We ran r2SCAN ΔSCF on r2SCAN+rVV10 geometries on a surface Ru atom (bonded to H, 6 Al and 4 Ru; 0.1 Å above the adsorbate-free surface's top heavy atom) beside intact adsorbed SiH3(NEt2) on clean (110) surface of RuAl (areal coverage of 1.00 per square nanometer) (remark: its lab check passed, but had no case like this; at best metastable, as a reacted form is lower) and found that its core-level Ru 3d5/2 binding-energy shift (relative to the substrate's own line) is -0.03 eV, its initial-state part of the Ru 3d5/2 shift (relative to the substrate's own line) is 0.08 eV and its final-state (screening) part of the Ru 3d5/2 shift (relative to the substrate's own line) is -0.11 eV.